Calculations on an O dopant on a Cl site (site 3 of 3) in TiN₃Cl₃ (P-1) (doped with 16.7% oxygen) with MN15 yield a theoretical occupied-unoccupied gap of 2.932 eV, a net spin magnetic moment per cell of 1 μ_B and a maximum site-projected spin moment of 0.410 μ_B.
Calculations on Ru₄Al₇Sb (P1) (intermediate pair configuration) with hybrid DFT (HSE06) yield a theoretical occupied-unoccupied gap of 0.000 eV.
Calculations on a Mo dopant on a Zr site in monoclinic ZrO₂ (1 in every 8 substituted) with mBEEF yield a theoretical occupied-unoccupied gap of 1.784 eV.
With DFT (LDA), we obtain for a Cl dopant on a Se site (3-fold site) in γ-Sr₂GeSe₄ (1 in every 16 substituted) a theoretical occupied-unoccupied gap of 0.178 eV.